Calculated properties

(001) ordered Ge₀.₅Si₀.₅O₂ surface (P2/c, monoclinic), d_slab = 9.3 Å / vdW-DF-C09 (remark: doubtful: it includes the strain energy of another functional's geometry) / surface energy per unit area: 1.98 J/m^2
(100) FeNi₃ surface (I4/mmm, tetragonal), d_slab = 7.0 Å / PET-OMat-S (machine-learned potential) / surface energy per unit area: 2.47 J/m^2
MoRu3 (P63/mmc), (0001) surface, 8.6 Å film / PET-MAD-S 1.6 (machine-learned potential) / surface energy per unit area: 2.55 J/m^2
(101̄0) delafossite RhCuO₂ surface, d_slab = 4.5 Å / GGA-PBE / surface energy per unit area: 0.94 J/m^2
(010) Zn₃Hg₂S₄Se surface (Imm2, orthorhombic), d_slab = 4.0 Å / r²SCAN+D4 (remark: doubtful: it includes the strain energy of another functional's geometry) / surface energy per unit area: 0.39 J/m^2
(100) Ta₂Zr surface (I4/mmm, tetragonal), d_slab = 8.4 Å / PET-MAD-S 1.6 (machine-learned potential) / surface energy per unit area: 2.27 J/m^2
(101̄0) wurtzite copper monochloride surface, d_slab = 6.4 Å / GGA-PBEsol / surface energy per unit area: 0.08 J/m^2
MgO (Fm-3m), (110) surface, 13.5 Å film / rigid-ion Morse (force field) / surface energy per unit area: 2.02 J/m^2; vs observed: MgO (Fm-3m): mean surface energy 0.957 J/m² (surface free energy, from surface enthalpy and entropy, powder heat capacity calorimetry)
(010) Al₃PAs₂ surface (Imm2, orthorhombic), d_slab = 12.0 Å / PW91 (remark: doubtful: it includes the strain energy of another functional's geometry) / surface energy per unit area: 0.74 J/m^2
ZrTi2N3 (Immm), (001) surface, 9.2 Å film / PET-OMAD-S (machine-learned potential) / surface energy per unit area: 3.19 J/m^2
In2GaAl3P3As3 (Cm), (010) surface, 12.1 Å film / WC (remark: doubtful: it includes the strain energy of another functional's geometry) / surface energy per unit area: 0.80 J/m^2
Mn3Ir (P63/mmc), (0001) surface, 4.0 Å film / CHGNet 0.3.0 (machine-learned potential) / surface energy per unit area: 1.44 J/m^2
(112̄0) ordered GaP₀.₅Sb₀.₅ surface (R3m, rhombohedral), d_slab = 6.2 Å / SevenNet-0 (machine-learned potential) / surface energy per unit area: 0.42 J/m^2
columbium (Nb) (Im3̄m, cubic), (110) face, d_slab = 7.0 Å / revPBE (remark: doubtful: it includes the strain energy of another functional's geometry) / surface energy per unit area: 2.01 J/m^2; vs observed: Nb (Im-3m): mean surface energy 2.21 J/m² (at melting point, in vacuum, zero creep)
(100) NiPdGe surface (P4/nmm, tetragonal), d_slab = 5.4 Å / PET-OMat-S (machine-learned potential) / surface energy per unit area: 1.44 J/m^2
(112̄0) HgCdSSe surface (R3m, rhombohedral), d_slab = 8.6 Å / PET-OMAD-S (machine-learned potential) / surface energy per unit area: 0.26 J/m^2